First-principles data

* reaction AlH(N(CH3)2)2* → AlH(N(CH3)2)* + N(CH3)2* on Al-terminated NiAl(100): harmonic transition-state theory on r2SCAN+rVV10//rev-vdW-DF2 (remark: the same calculation in rev-vdW-DF2 missed its lab check on barriers) decadic logarithm of the forward rate coefficient in s⁻¹ at 200 °C 3.7, decadic logarithm of the forward rate coefficient in s⁻¹ at 300 °C 5.4, decadic logarithm of the forward rate coefficient in s⁻¹ at 400 °C 6.7, log10 of the reverse rate coefficient in s⁻¹ per surface site at 300 °C, for unit coverages of the reacting species 5.2, log10 γ at 300 °C, γ = reaction probability per gas-surface collision 0.0
* the reaction cyclo[CCHCH2CH2CHCHCHCH]* → cyclo[CCHCH2CHCHCHCHCH]* + H* on Al/Cu-terminated θ-CuAl2(101): harmonic transition-state theory on rev-vdW-DF2 (remark: this method missed its lab check on barriers; the barrier may be too low, as DFT didn't follow the whole path) decadic logarithm of the forward rate coefficient in s⁻¹ at 200 °C 0.8, decadic logarithm of the forward rate coefficient in s⁻¹ at 300 °C 3.0, decadic logarithm of the forward rate coefficient in s⁻¹ at 400 °C 4.6, log10 of the reverse rate coefficient in s⁻¹ per surface site at 300 °C, for unit coverages of the reacting species 3.6
* the reaction Al(CH3)2Cl* → Al(CH3)Cl* + CH3* on Al-terminated RuAl(100) precovered with 2.5 acac per nm², 1.61 nm² cell, acac: acetylacetonate: harmonic transition-state theory on optB88-vdW//rev-vdW-DF2 (remark: the same calculation in rev-vdW-DF2 missed its lab check on clean surfaces' barriers; the saddle has no imaginary mode on a rigid slab; may be too fast, as any rise to the separated fragments isn't counted) decadic logarithm of the forward rate coefficient in s⁻¹ at 200 °C -0.1, decadic logarithm of the forward rate coefficient in s⁻¹ at 300 °C 1.9, decadic logarithm of the forward rate coefficient in s⁻¹ at 400 °C 3.4
* reaction WCp2* + H* → W(Cp)* + CpH* on W(110): harmonic transition-state theory on optB88-vdW//rev-vdW-DF2 (remark: the same calculation in rev-vdW-DF2 missed its lab check on barriers; an adsorbate's ring lies on the surface, and has nearly left its metal; the saddle is only one stage's, and another may be higher; DFT didn't follow the whole path) log10 of the site-normalized forward rate constant in s⁻¹ at unit coverages, 200 °C -7.6, log10 of the site-normalized forward rate constant in s⁻¹ at unit coverages, 300 °C -4.1, log10 of the site-normalized forward rate constant in s⁻¹ at unit coverages, 400 °C -1.6
* CF3C(O)2CC(CF3)O(ads) → CF3C(O)CC(CF3)O(ads) + O(ads) on the Rh(100) surface: harmonic transition-state theory on r2SCAN+rVV10//rev-vdW-DF2 (remark: the same calculation in rev-vdW-DF2 missed its lab check on barriers) decadic logarithm of the forward rate coefficient in s⁻¹ at 200 °C 10.6, decadic logarithm of the forward rate coefficient in s⁻¹ at 300 °C 11.1, decadic logarithm of the forward rate coefficient in s⁻¹ at 400 °C 11.5, log10 of the reverse rate coefficient in s⁻¹ per surface site at 300 °C, for unit coverages of the reacting species 1.1
* MoSi2(110) surface step PH2(a) → PH(a) + H(a) (tetragonal phase, Mo/Si-terminated): harmonic transition-state theory on RPBE//rev-vdW-DF2 (remark: the saddle is mainly another motion than the bond's breaking) decadic logarithm of the forward rate coefficient in s⁻¹ at 200 °C 7.8, decadic logarithm of the forward rate coefficient in s⁻¹ at 300 °C 8.8, decadic logarithm of the forward rate coefficient in s⁻¹ at 400 °C 9.6, log10 of the reverse rate coefficient in s⁻¹ per surface site at 300 °C, for unit coverages of the reacting species 5.6
* the reaction SiH(CH3)3* → SiH(CH3)2* + CH3* on Ir(111) precovered with 2.5 Me-amd per nm², 1.61 nm² cell, Me-amd: N,N'-dimethylacetamidinate: harmonic transition-state theory on rev-vdW-DF2 (remark: this method missed its lab check on clean surfaces' barriers; may be too fast, as any rise to the separated fragments isn't counted) decadic logarithm of the forward rate coefficient in s⁻¹ at 200 °C -8.7, decadic logarithm of the forward rate coefficient in s⁻¹ at 300 °C -5.3, decadic logarithm of the forward rate coefficient in s⁻¹ at 400 °C -2.9, common logarithm of the reaction probability per surface collision from the gas phase at 300 °C, layer blocking not included -17.0
* dissociation of adsorbed MoOCl3 into adsorbed MoCl3 and O on NH-precovered Mo(110) (10.7 NH per nm²), 1.12 nm² surface supercell: harmonic transition-state theory on rev-vdW-DF2 (remark: this method missed its lab check on clean surfaces' barriers; the layer rearranges into a higher form than its reference, and a lower one may exist; it may split as it lands; may be too fast, as any rise to the separated fragments isn't counted; further bonds break past the saddle) decadic logarithm of the forward rate coefficient in s⁻¹ at 200 °C -0.2, decadic logarithm of the forward rate coefficient in s⁻¹ at 300 °C 2.1, decadic logarithm of the forward rate coefficient in s⁻¹ at 400 °C 3.6
* reaction Ru(cymene)(chd)* + O* → Ru(cymene)* + cyclo[CH(O)CH2CH2CHCHCH]* on Ru(10-11), chd: 1,3-cyclohexadiene, cymene: p-cymene: harmonic transition-state theory on RPBE//rev-vdW-DF2 (remark: the path may rise further; a much lower path may exist; only an estimate, as no saddle converged) log10 of the site-normalized forward rate constant in s⁻¹ at unit coverages, 200 °C -0.7, log10 of the site-normalized forward rate constant in s⁻¹ at unit coverages, 300 °C 1.8, log10 of the site-normalized forward rate constant in s⁻¹ at unit coverages, 400 °C 3.5, log10 of the reverse rate coefficient in s⁻¹ per surface site at 300 °C, for unit coverages of the reacting species -16.9
* decomposition of CHCCC* to CCCC* and H* on the Sc/Si-terminated (010) surface of ScSi indexed with c < a < b: harmonic transition-state theory on rev-vdW-DF2 (remark: this method missed its lab check on barriers) decadic logarithm of the forward rate coefficient in s⁻¹ at 200 °C 1.6, decadic logarithm of the forward rate coefficient in s⁻¹ at 300 °C 3.6, decadic logarithm of the forward rate coefficient in s⁻¹ at 400 °C 5.0, log10 of the reverse rate coefficient in s⁻¹ per surface site at 300 °C, for unit coverages of the reacting species 3.4
* cyclo[CCHCH2CHCCHCH2CH]* → cyclo[CCCH2CHCCHCH2CH]* + H* on Pt(111): harmonic transition-state theory on rev-vdW-DF2 (remark: this method missed its lab check on barriers) decadic logarithm of the forward rate coefficient in s⁻¹ at 200 °C 3.6, decadic logarithm of the forward rate coefficient in s⁻¹ at 300 °C 5.4, decadic logarithm of the forward rate coefficient in s⁻¹ at 400 °C 6.6, log10 of the reverse rate coefficient in s⁻¹ per surface site at 300 °C, for unit coverages of the reacting species 5.7
* Al(CH3)3Cl* → Al(CH3)3* + Cl* step on Al-terminated D0₂₃-ZrAl3(110): harmonic transition-state theory on optB88-vdW//rev-vdW-DF2 (remark: the same calculation in rev-vdW-DF2 missed its lab check on barriers) decadic logarithm of the forward rate coefficient in s⁻¹ at 200 °C 8.3, decadic logarithm of the forward rate coefficient in s⁻¹ at 300 °C 9.3, decadic logarithm of the forward rate coefficient in s⁻¹ at 400 °C 10.0, log10 of the reverse rate coefficient in s⁻¹ per surface site at 300 °C, for unit coverages of the reacting species 5.7